Calculated properties

We ran HSE on an O vacancy near the interface of Al2O3 on Ge(001) (0.4 Å into the amorphous Al2O3 from interface 1, the upper (001) face of Ge against Al2O3) (remark: one site in one model; a metastable level; includes a wider rearrangement of the stack; the carrier is trapped on other atoms nearby; its rebonding leaves an atom further out short of a bond; this method missed its lab check) and found that its -1/-2 trap level above the germanium valence band edge is 0.59 eV.
We ran r²SCAN on a missing Ge atom close to the GeO2/Ge(001) heterointerface (z = 0.1 Å into a-GeO2 (z = 0 at interface 2), bonding neighbors: 1 Ge, 3 O) (remark: one site in one model; one charge is only metastable; includes a wider rearrangement of the stack; the carrier is trapped on other atoms nearby; not converged with the cell's size; the same calculation in HSE06 missed its lab check) and found that its +2/+1 trap level above the germanium valence band edge is -0.40 eV and its +1/0 trap level above the germanium valence band edge is -0.87 eV.